Computed values

compound	system	functional	remark	result
cubic SrTiO3	substitutional Mo impurity at the Ti site	DD-RSH-CAM	a charge may not be stable; a further charge may be stable	lower end of the stable charge-state range -1 e
amorphous InGaZnO4 (a-InGaZnO4)	O atom (bonded to 1 Ga and 2 Zn; 3.19 Å from the defect) at interstitial H (charge +1; as a hydroxyl; nearest metals In at 2.6 Å, Ga at 2.7 Å, Zn at 2.7 Å, Zn at 2.8 Å and Ga at 3.0 Å)	r²SCAN	such values missed their lab check; a learned potential made the glass	nuclear quadrupole coupling constant C_Q of ¹⁷O 3.92 MHz; asymmetry parameter η of the electric field gradient tensor 0.42
OH-terminated m-HfO2(-111) (terminal OH: 2.3 nm⁻², bridging OH: 2.3 nm⁻²)	Hf atom (in C10H10ClHf; bonded to 10 C and Cl, and to O of the surface) of the adsorbed product of the step O-H* + HfCp2Cl2 → O-Hf(C5H5)2Cl* + HCl, adsorbate coverage of 0.76 per nm²	PBEsol ΔSCF on r2SCAN+rVV10 geometries	not checked against measurements; the product may have lower forms; less sure for a transition metal in a compound	core-level Hf 4f7/2 binding-energy shift (relative to Hf bonded to 2 Cl and 10 C in gaseous HfCp2Cl2) -0.82 eV
the aqueous conversion of [Fe(OH)2(H2O)4]⁺ (distorted octahedral, sextet) to [Fe(OH)2(H2O)3]⁺ (trigonal bipyramidal, sextet)	balanced by liquid water	r2SCAN-D4/SMD//B3LYP-D4 with no outer waters	not checked against measurements	standard ΔG at 25 °C 8.3 kJ/mol
single Pd atom adsorbed on monolayer MoS2	unreacted adsorbed state	GGA-PBEsol	the same calculation in r2SCAN+rVV10 missed its lab check	E_b = E_slab + E_atom − E_slab+atom 2.78 eV
the reaction Ta(NH3)F2* → Ta(NH2)(HF)F* on N-terminated ε-TaN(10-11)	-	r2SCAN+rVV10//rev-vdW-DF2	the same calculation in rev-vdW-DF2 missed its lab check; only an estimate, as no saddle converged; further bonds break past the saddle	activation energy from the adsorbed reactant 2.26 eV
P42/nmc tetragonal ZrO2, Ga on 6.25% of cation sites, compensating O vacancies on 1.56% of O sites	epitaxially strained to the (001) plane of the polar phase at -1% biaxial strain, in its own lowest-energy orientation, single Zr30Ga2O63 SQS	r2SCAN+rVV10	-	effective coordination number of gallium 4.0; mean bond length of gallium atoms 1.887 Å; effective coordination number of zirconium 6.5; mean bond length of zirconium atoms 2.142 Å; effective coordination number of oxygen 3.2; mean bond length of oxygen atoms 2.124 Å
α-cristobalite SiO2(101) with 4.9 single silanols per nm²	O atom (in C4H12NO3Si; bonded to H and O; accepting 2 H bonds from O, donating an H bond to O) of the adsorbed product of the step O-SiMe2(NMe2)* + O3 → O-SiMe2(NMeCH2-OOOH)* (earlier: SiMe2(NMe2)2 binds at O-H and loses NMe2 as HNMe2), coverage 0.61 per nm²	r2SCAN ΔSCF on r2SCAN+rVV10 geometries	not checked against measurements; the product may have lower forms; less sure, as electrons probably drifted into a level that the hole pulls down	O 1s XPS chemical shift referenced to the O-bonded O atom of gas-phase O3 -2.12 eV; final-state part of ΔBE(O 1s) vs. O bonded to O in O3(g) -1.50 eV
bare Ru(0001)	reaction Ru(EtCp)2 → C14H17Ru* + H* (by C-H scission; Ru(EtCp)2 = bis(ethylcyclopentadienyl)ruthenium) at a full inhibitor layer of 3-hexyne (bound by hexyne → C6H9* + ½ H2; 3.2 per nm²), less one molecule per cell,, 1.57 nm² cell, gas at 10 Pa	transition-state theory on optB88-vdW//r2SCAN+rVV10	not checked against measurements; assumes that the H is carried off; with estimated vibrations	log10 of the net rate per site in s⁻¹ at 150 °C, ignoring competing reactions -1.3; log10 of the net rate per site in s⁻¹ at 250 °C, ignoring competing reactions -1.4; log10 of the net rate per site in s⁻¹ at 350 °C, ignoring competing reactions -1.4
SiF3N(CH3)2_ads → SiF2N(CH3)2_ads + F_ads on silicon-terminated tetragonal WSi2(112)	-	optB88-vdW//rev-vdW-DF2	the same calculation in rev-vdW-DF2 missed its lab check; the saddle has no imaginary mode on a rigid slab	activation energy from the adsorbed reactant 0.54 eV; E_TS − E(gas-phase reactant) -0.36 eV
the reaction SiHI* → SiH* + I* on Mo/Si-terminated tetragonal MoSi2(110)	-	harmonic transition-state theory on rev-vdW-DF2	this method missed its lab check on barriers; the saddle is mainly another motion than the bond's breaking	log₁₀ of the forward rate constant k_f (s⁻¹) at 200 °C 10.4; log₁₀ of the forward rate constant k_f (s⁻¹) at 300 °C 10.7; log₁₀ of the forward rate constant k_f (s⁻¹) at 400 °C 10.9; common logarithm of the rate constant of the back reaction in s⁻¹ per site, at 300 °C and unit coverages 6.7
amorphous Ga2O3	O atom (of those within 4 Å) whose 1s level changes most at an O vacancy (charge +2)	LAK with a full core hole on r2SCAN geometries	such values missed their lab check; a learned potential made the glass; some sites aren't minima in HSE06; some sites include a lasting rearrangement of the glass	O K-edge absorption centroid shift relative to the same atom without the defect, averaged over 16 sites -0.13 eV; lowest value over 16 sites of the oxygen K-edge X-ray absorption centroid shift, referenced to the same atom without the defect -0.54 eV; shift of the intensity-weighted mean energy of the oxygen K-edge absorption from the same atom's defect-free value, maximum over 16 sites 0.56 eV; spread (1 s.d.) of the shift in the centre of gravity of the O K-edge absorption among 16 sites 0.31 eV
F-loss channel forming ZnBr⁻ in DEA to gaseous ZnFBr	-	ωB97M-V//ωB97X-D3(BJ)	not checked against measurements	thermochemical onset at 0 K 2.89 eV
OSG network (SiCOH) of composition Si27C18O45H54 with 1.5 silicon atoms per CH3 group	reaction Si-O + HBr → Si-Br + H-O of one molecule with one Si-O bond, scissile bond of 1.65 Å chosen to give a low-energy transition structure, attacked Si center bearing 3 O and 1 C, departing O 2-fold coordinated by Si with a bond angle of 127°	rev-vdW-DF2 on r2SCAN+rVV10 geometries	not checked against measurements; the glass is a bond-switching model	energy of the pre-reaction complex relative to the gas-phase molecule and the bare glass -0.06 eV
gaseous SiHMeCl2	name: dichloro(methyl)silane	r2SCAN-D4//ωB97X-D3(BJ)	not checked against measurements	vertical ionisation energy (VIE) 10.62 eV; adiabatic ionization energy 10.28 eV
an isolated pair of neutral C and Tl atoms	lowest electronic state found, relative to the separate atoms	scalar-relativistic ωB97M-V	not checked against measurements; lacks spin-orbit coupling, which matters here	interaction energy at a separation of 0.8 Å 153.3 eV; interaction energy at a separation of 0.9 Å 93.83 eV; interaction energy at a separation of 1 Å 58.49 eV; interaction energy at a separation of 1.1 Å 36.65 eV; interaction energy at a separation of 1.2 Å 22.78 eV; interaction energy at a separation of 1.3 Å 13.86 eV
unfunctionalized Cu2O(111)	ordered monolayer of the thiol C11H22S (R-SH → RS* + H*, R = undec-10-enyl, H* on a surface anion), molecules packed at 4.84 per nm², 3 to a cell	r2SCAN+rVV10 on rev-vdW-DF2 geometries	not checked against measurements; a non-stoichiometric surface may be more stable; the molecules pull a cation off the surface, and may etch it	grafting energy per molecule from the vapour onto the ungrafted surface (favourable when negative) -2.57 eV
2×1-reconstructed (100) face of silicon with one hydrogen atom chemisorbed on every dimer atom	gain peak (mostly the C-H stretch of CH2 bonded to C and N) in the infrared difference spectrum (after less before, reacting groups only, field normal to the surface, 20 cm-1 line width) of the step Si-H* + Hf(NEtMe)4 → Si-NEtMe* + HfH(NEtMe)3, 1.2 nm² surface cell	r2SCAN+rVV10	the product may have lower forms	harmonic frequency 2994 cm^-1
bare β-Si3N4(0001) slab	etch step *NH + HF(g) → F (on 1 Si) + *NH-H (HF splitting its H-F bond; once the site has reacted with 1 HF), cell area 1.50 nm²	r2SCAN+rVV10	the surface is metastable, as it has a lower form; charges from the smooth valence density	sum of the Bader charges of the atoms from the gas phase (products adsorbed) -0.32 e
amorphous In-Ga-Zn oxide (In:Ga:Zn = 4:2:3)	O atom (bonded to 2 In and 2 Zn; 2.77 Å from the defect) at interstitial H (charge -1; as H on metal; nearest metals In at 1.8 Å, Zn at 2.3 Å, In at 2.8 Å, Zn at 3.0 Å and Zn at 3.1 Å)	LAK on r2SCAN geometries	such values missed their lab check; a learned potential made the glass; usually not the lowest form at this charge; the sign means little, as η is near 1	nuclear quadrupole coupling constant C_Q of ¹⁷O 1.63 MHz
clean (001)-oriented C54 TiSi2 surface	C atom (bonded to 3 F and C; C-F 1.32 to 1.41 Å, C-C 1.52 Å) of intact adsorbed hexafluoroacetylacetone (enol), adsorbate coverage of 0.64 per nm²	r2SCAN+rVV10	the thin slab distorts; the surface is metastable, as it has a lower form	height relative to the topmost heavy atom of the surface before adsorption 2.9 Å
bare monoclinic-phase ZrO2 (-111) substrate	surface Zr atom (bonded to H and 6 O; 0.8 Å below the adsorbate-free surface's top heavy atom) beside reacted SiH4 (split into SiH3 (on O) and H (on Zr)), adsorbate coverage of 0.75 per nm²	PBEsol ΔSCF on r2SCAN+rVV10 geometries	its lab check passed, but had no case like this; its calibration, in a metal, may not carry over; other products may be lower; less sure for a transition metal in a compound	E_B(Zr 3d5/2) (adsorbate-free surface E_vac = 0, calibrated to one experimental line) 185.92 eV
cubic diamond (C)	defect pair of an interstitial H atom and a B substitutional, lowest-energy structure taken separately for each charge	DD-r2SCAN	-	Ω_rel at q = 0 4.3 Å³; min. slope of formation energy vs. (001) biaxial tensile strain across orientational variants of the defect, charge 0 -238 meV/%; biaxial strain coefficient of the defect formation energy ((001) plane, tensile positive), highest value over all orientations, charge state 0 -205 meV/%; lowest slope of formation energy vs. tensile strain among defect orientations, uniaxial stress along [110], charge 0 -147 meV/%; highest slope of formation energy vs. tensile strain among defect orientations, uniaxial stress along [110], charge 0 -89 meV/%
the reaction CH2CH(C)O* → CH2CHO* + C* on Mo(321)	-	optB88-vdW//rev-vdW-DF2	not checked against measurements	Δ_rE for separately adsorbed species -0.13 eV